First-principles data

Within transition-state theory on rev-vdW-DF2//r2SCAN+rVV10, the reaction O-H* + Ru(tmm)(CO)3 → O-Ru(CO)3(tmm·H)* (Ru(tmm)(CO)3 = tricarbonyl(trimethylenemethane)ruthenium) at a full inhibitor layer of ethanol (bound by EtOH + OH* → C2H5O* + H2O; 3.4 per nm²), less one molecule per cell, on amorphous MoO3 with 4.1 OH per nm² (a model of molybdenum's native oxide) (1.46 nm² cell, gas at 10 Pa) (remark: not checked against measurements; a higher saddle may lie on the way; a structure isn't fully relaxed; from a constrained structure, not a true saddle; one patch of a glass that a learned potential made; with estimated vibrations) is found to have an Arrhenius activation energy E<sub>a</sub> with the adsorbed state as initial state, T = 250 °C of 0.60 eV, a log10 of the surface reaction rate constant relative to the adsorbed state, k in s⁻¹, T = 250 °C of 7.4, a lg(k<sub>rev</sub>/s⁻¹), T = 250 °C of 3.5 and a log10 of the forward rate per site in s⁻¹ at 250 °C, ignoring the reverse reaction of -1.6. Within transition-state theory on HSE06-D3(BJ)//r2SCAN+rVV10, the reaction N-H* + MoO2Cl2 → N-MoO2Cl* + HCl on monoclinic HfO<sub>2</sub>(001) after amination to coverages of 3.8 nm⁻² bridging NH<sub>2</sub> and 3.8 nm⁻² bridging OH (cell footprint 1.06 nm², gas pressure set to 10 Pa) (remark: r2SCAN+rVV10 missed its lab check on sticking probabilities; a higher saddle may lie on the way; the slab has a lower form) is found to have an Arrhenius activation energy E<sub>a</sub> with the adsorbed state as initial state, T = 250 °C of 1.12 eV, a log10 of the surface reaction rate constant relative to the adsorbed state, k in s⁻¹, T = 250 °C of 1.8, a lg(k<sub>rev</sub>/s⁻¹), T = 250 °C of 8.9 and a log10 of the reaction probability at 250 °C of 0.0. The reaction [C2H5S]* + Ru(EtCp)2 → EtCp* + [C2H5S]Ru(EtCp) (Ru(EtCp)2 = bis(ethylcyclopentadienyl)ruthenium) at a full inhibitor layer of ethanethiol (bound by EtSH → C2H5S* + ½ H2; 5.0 per nm²), less one molecule per cell, on bare (100) face of TiN (cell footprint 1.78 nm², gas pressure set to 10 Pa) was studied in transition-state theory on rev-vdW-DF2//r2SCAN+rVV10 (remark: not checked against measurements; from a constrained structure, not a true saddle; with estimated vibrations), where its Arrhenius activation energy E<sub>a</sub> with the adsorbed state as initial state, T = 250 °C equals 2.12 eV, its log10 of the surface reaction rate constant relative to the adsorbed state, k in s⁻¹, T = 250 °C equals -6.9 and its log10 of the reaction probability at 250 °C equals -25.7. Within transition-state theory on HSE06-D3(BJ)//r2SCAN+rVV10, the reaction O-H* + HfCl4 → O-HfCl3* + HCl at a full inhibitor layer of butylphosphonic acid (bound by BuPO3H2 → PC4H10O3* + H*; 2.8 per nm²), less one molecule per cell, on (0001) surface of wurtzite CoO bearing 5.7 bridging OH groups per square nanometre, representing cobalt native oxide (cell footprint 1.40 nm², gas pressure set to 10 Pa) (remark: not checked against measurements; from a constrained structure, not a true saddle; with estimated vibrations) is found to have an Arrhenius activation energy E<sub>a</sub> with the adsorbed state as initial state, T = 250 °C of 1.84 eV, a log10 of the surface reaction rate constant relative to the adsorbed state, k in s⁻¹, T = 250 °C of -4.6 and a log10 of the reaction probability at 250 °C of 0.0.